DFT results

MoS2Se2W [P3m1], biaxial ε∥ = +1%, (0001) plane by GFN1-xTB (tight binding) -> cell volume per atom 18.4 Å³/atom
In5N6Sc [P31m] by PET-OMat-S+D3(BJ) (machine-learned potential) -> single-crystal elastic constant C44 51.81 GPa
PdNiAg2 [Pmmm] by EAM (force field) -> cell volume per atom 15.1 Å³/atom
CGe3 [P-4m2], sheared by +3.6% between the [100] and [001] axes by PET-OMat-S (machine-learned potential) -> E_strained − E_unstrained 4.913 meV per atom, τ_shear 2.519 GPa